{"compound": "CaO (quicklime)", "system": "(0 0 1) slab, film 4.8 angstroms in thickness", "method": "MACE-MPA-0 (machine-learned potential)", "surface energy σ [J m⁻²]": 0.62, "experiment": "CaO (Fm-3m): mean surface energy 1.31 J/m² (298 K, surface enthalpy)"}
{"compound": "Au2CdHfSn2 intermetallic", "space_group": "R3m", "system": "(11-20) slab, film 6.9 angstroms in thickness", "method": "PBE", "surface energy σ [J m⁻²]": 0.92}
{"compound": "RhF3", "space_group": "R-3c", "system": "(11-20) surface, 12.2 Å film", "method": "BLYP", "remark": "doubtful: it includes the strain energy of another functional's geometry", "surface energy σ [J m⁻²]": 1.07}
{"compound": "Al4P2S3(11-20)", "space_group": "P-6m2", "system": "film 15.1 angstroms in thickness", "method": "PBE", "surface energy σ [J m⁻²]": 0.38}
{"compound": "ZnTa2O6 (zinc tantalate)", "space_group": "C2", "system": "(0 0 1) slab, film 5.8 angstroms in thickness", "method": "PET-OMAD-S+D3(BJ) (machine-learned potential)", "surface energy σ [J m⁻²]": 1.63}
{"compound": "In2NSb(11-20)", "space_group": "R3m", "system": "film 3.9 angstroms in thickness", "method": "PBEsol", "surface energy σ [J m⁻²]": 0.24}
{"compound": "titanium niobium silicide (TiNbSi4)", "space_group": "Amm2", "system": "(0 1 0) slab, film 7.0 angstroms in thickness", "method": "MACE-MPA-0 (machine-learned potential)", "surface energy σ [J m⁻²]": 2.07}
{"compound": "RuAg2 intermetallic", "space_group": "Fm-3m", "system": "(1 1 1) slab, film 14.4 angstroms in thickness", "method": "LDA", "remark": "doubtful: it includes the strain energy of another functional's geometry", "surface energy σ [J m⁻²]": 1.11}
{"compound": "Pd2Ni3 intermetallic", "space_group": "I4/mmm", "system": "(1 1 0) slab, film 3.8 angstroms in thickness", "method": "SevenNet-l3i5 (machine-learned potential)", "surface energy σ [J m⁻²]": 1.70}
{"compound": "zinc-blende gallium(III) nitride(1 1 0)", "space_group": "F-43m", "system": "film 11.1 angstroms in thickness", "method": "r2SCAN+SOC", "remark": "doubtful: it includes the strain energy of another functional's geometry", "surface energy σ [J m⁻²]": 2.02}
{"compound": "V3Si4As2(0 0 1)", "space_group": "C222", "system": "film 6.4 angstroms in thickness", "method": "PBEsol", "surface energy σ [J m⁻²]": 2.09}
{"compound": "ordered Si1.5Ge0.5C(1 0 0)", "space_group": "I-4m2", "system": "film 9.8 angstroms in thickness", "method": "PBE", "remark": "doubtful: it includes the strain energy of another functional's geometry", "surface energy σ [J m⁻²]": 0.96}
{"compound": "NiCuZn2 intermetallic", "space_group": "P4/mmm", "system": "(1 1 0) slab, film 5.8 angstroms in thickness", "method": "PBE", "surface energy σ [J m⁻²]": 1.36}
{"compound": "baddeleyite-type TiO2", "space_group": "P21/c", "system": "(100) surface, 4.7 Å film", "method": "PET-MAD-S 1.6 (machine-learned potential)", "surface energy σ [J m⁻²]": 1.13, "experiment": "TiO2 (rutile, P42/mnm): mean surface energy 2.2 J/m² (calorimetry)"}
{"compound": "AlN", "space_group": "F-43m", "system": "(110) surface, 18.6 Å film", "method": "r²SCAN", "surface energy σ [J m⁻²]": 2.52}
{"compound": "Ni3Sn4 intermetallic", "space_group": "C2/m", "system": "(0 0 1) slab, film 10.2 angstroms in thickness", "method": "LDA", "remark": "doubtful: it includes the strain energy of another functional's geometry", "surface energy σ [J m⁻²]": 1.15}